Simulation summary

Within r²SCAN+rVV10, wurtzite Ga<sub>0.75</sub>Sc<sub>0.25</sub>N with oxygen substituted on 6.25% of anion sites and a compensating cation-vacancy concentration of 2.08% of cation sites (stress-free, one quasi-random Ga35Sc12N45O3 cell, single domain) (remark: this method missed its lab check) is found to have a d33 of 9.9 pm/V, a d31 of -4.1 pm/V, a d15 of -3.8 pm/V and an effective thin-film piezoelectric constant d33,f, clamped in plane, along c of 6.10 pm/V.
Within scalar-relativistic ωB97M-V, an isolated neutral Te–Hf atom pair (lowest electronic state found, relative to the separate atoms) (remark: not checked against measurements; lacks spin-orbit coupling, which matters here) is found to have an E<sub>int</sub> at R = 1.1 Å of 190.5 eV, an E<sub>int</sub> at R = 1.2 Å of 126.3 eV, an E<sub>int</sub> at R = 1.3 Å of 83.90 eV, an E<sub>int</sub> at R = 1.4 Å of 56.23 eV, an E<sub>int</sub> at R = 1.5 Å of 38.02 eV and an E<sub>int</sub> at R = 1.6 Å of 24.92 eV.
Within ωB97M-V//ωB97X-D3(BJ), gaseous Sn(NEtMe)3 (name: tris(ethylmethylamido)tin) is found to have a N 2p character of the excess-electron orbital in the relaxed anion of 44 %, a Sn 5p character of the excess-electron orbital in the relaxed anion of 25 %, a Sn 5s character of the excess-electron orbital in the relaxed anion of 16 %, a H 1s character of the excess-electron orbital in the relaxed anion of 8 % and an RMS orbital radius of the additional electron in the relaxed negative ion of 2.2 Å.
Within LAK on r²SCAN geometries, a Zn atom (bonded to 4 O; 3.25 Å from the defect) at an O vacancy (charge 0; the missing O was bonded to 1 In, 1 Ga and 1 Zn; nearest metals Ga at 1.5 Å, Zn at 1.7 Å, In at 2.3 Å, Zn at 3.0 Å and Zn at 3.2 Å) in InGaZnO<sub>4</sub> in a low-density amorphous state at 5.24 g/cm³ (remark: such values missed their lab check; a learned potential made the glass; the structure isn't a minimum in HSE06) is found to have a C_Q (e²qQ/h) of ⁶⁷Zn of 21.2 MHz.
The band of the skeletal bend at C bonded to two C and Si (mixed with the C-C stretch of CH bonded to two C; Si-C stretch of C bonded to two C and Si; one mode per cell) at the reacting site after the step O-H* + SiPh(OMe)3 → O-SiPh(OMe)2* + MeOH on a-SiO<sub>2</sub> terminated by OH at an areal density of 4.1 nm⁻² (1.5 nm² cell) was studied in DFT-PBEsol (remark: not checked against measurements; one small patch, and a learned potential made the glass; the product may have lower forms), where its absolute IR intensity A per cell (E-field perpendicular to the surface) equals 1.1 km/mol.
The reaction InMe3 → InMe2* + Me* (InMe3 = trimethylindium) at a full inhibitor layer of aniline (bound by aniline → C6H6N* + ½ H2; 2.6 per nm²) on Mo (110), bare (1.54 nm² cell) was studied in r²SCAN+rVV10 (remark: an unconfirmed saddle), where its Bader partial charge on the reacting In atom in the transition-state structure equals 1.28 e and its Bader partial charge on the reacting C atom in the transition-state structure equals -0.43 e.
Within BEEF-vdW on rescaled rev-vdW-DF2 geometries, Ru in place of one Co atom 0.7 Å below the Si-terminated CoSi2(111) surface (remark: the same calculation in rev-vdW-DF2 missed its lab check on pure metals; the thin clean slab is slightly more stable with its upper planes slid; reference state: a whole plane shifted sideways, so it may depend on the slab's size) is found to have a segregation energy E<sub>seg</sub> with respect to the same type of site at a depth of 3.8 Å (negative if this site is favoured) of -0.33 eV.
the gas-phase ligand exchange Ga(C2H5)3 + SiH2Cl2 → Ga(C2H5)2Cl + SiH2ClCH2CH3 was studied in ωB97X-D3(BJ), where its ΔS<sub>rxn</sub> at 298 K and 1 bar equals 9.8 J/(mol K) and its ΔZPE of reaction equals 3.7 kJ mol⁻¹.
adsorbed COOH on Ru(0001) with preadsorbed O at 11.8 atoms/nm² (1.02 nm² cell) was studied in rev-vdW-DF2 (remark: this method missed its lab check on clean surfaces), where its formation energy E<sub>f</sub> with respect to gaseous H<sub>2</sub>O, CH<sub>4</sub> and H<sub>2</sub> equals 1.82 eV and its E<sub>ads</sub> − E<sub>ads</sub>(clean surface), positive if weaker equals 0.81 eV.
Within r²SCAN-D4//PBE0-D3(BJ), the gas-phase reaction Ti(vinyl)4 → Ti(vinyl)3 + vinyl (remark: not checked against measurements) is found to have a bond dissociation enthalpy at 298 K of 244.5 kJ mol⁻¹.
Within rev-vdW-DF2, the reaction HCOOH* → CHOH* + O* on Rh(111) precovered with 6.0 CO per nm² (1.01 nm² cell) (remark: not checked against measurements) is found to have a Δ<sub>r</sub>E for separately adsorbed species of 0.57 eV.
Within RPBE on r²SCAN+rVV10 geometries, one tantalum atom on an unsupported 1T-phase SnS<sub>2</sub> monolayer with one sulfur vacancy on the upper side (remark: not checked against measurements; may not be converged; a trap on the path costs more to leave) is found to have an energy barrier for penetration through the sheet from above, measured from the landing site of 0.09 eV and a through-sheet diffusion barrier from below, starting at the landing site of 2.70 eV.
The reaction Hf* + 4 Cl* + CO(g) → Hf vacancy + HfCl4(CO)(g) at a top Hf atom (originally bonded to 4 O and 3 Cl) on chlorinated monoclinic HfO2(-111), with 9.2 Cl per nm² (1.31 nm² cell) was studied in rev-vdW-DF2//r²SCAN+rVV10 (remark: not checked against measurements; includes the strain of a crowded layer; may include a rearrangement of the surface), where its overall reaction energy, normalized per atom removed equals 0.51 eV.
The oxygen interstitial in wurtzite gallium nitride (neutral, 1e20 defects/cm³, averaged over directions) was studied in PBEsol (partly with r²SCAN force constants) + T-matrix and Boltzmann transport (remark: the same calculation in r2SCAN missed its lab check; rough, as an atom is too loosely held to be harmonic), where its LTC at room temperature with a 20 nm boundary MFP equals 16.5 W/m·K, its LTC at room temperature with a 100 nm boundary MFP equals 35.8 W/m·K and its LTC at room temperature with a 1000 nm boundary MFP equals 60.0 W/m·K.
Within ωB97X-D3(BJ), the gas-phase reaction Pt(CH<sub>2</sub>CHCH<sub>2</sub>)<sub>2</sub> + HCOOH → Pt(CH<sub>2</sub>CHCH<sub>2</sub>)(HCOO) + CH<sub>3</sub>CHCH<sub>2</sub> is found to have a d(Pt–O) of the new bond in the first product of 2.16 Å, a Mayer bond order of the first product's new platinum–oxygen bond of 0.79, a q<sub>Hirshfeld</sub>(Pt) in product 1 of 0.33 e, a r_H–C (new bond in product 2) of 1.10 Å and a H-C Mayer BO (bond formed, product 2) of 0.96.
Within transition-state theory on rev-vdW-DF2//r²SCAN+rVV10, the reaction Hf(NMe2)4 → Hf(NMe2)3* + NMe2* (Hf(NMe2)4 = tetrakis(dimethylamido)hafnium) at a full inhibitor layer of hexanethiol (bound by HexSH → C6H13S* + ½ H2; 6.1 per nm²), less one molecule per cell, on bare Cu(111) (1.48 nm² cell, gas at 10 Pa) (remark: not checked against measurements; a surface atom is drawn up, over an unknown barrier; from a constrained structure, not a true saddle; its electronic state is in doubt; the final products' energy is unknown; with estimated vibrations) is found to have a log₁₀ of the net reaction rate per surface site (s⁻¹) at 150 °C, side reactions ignored of -50.7, a log₁₀ of the net reaction rate per surface site (s⁻¹) at 250 °C, side reactions ignored of -42.0 and a log₁₀ of the net reaction rate per surface site (s⁻¹) at 350 °C, side reactions ignored of -36.1.